Calculated properties

manganese diffusion in the Cu lattice
functional: RPBE
remark: the same calculation in r2SCAN missed its lab check
migration barrier of the pair of substitutional Mn and a vacancy on Cu sites: 0.65 eV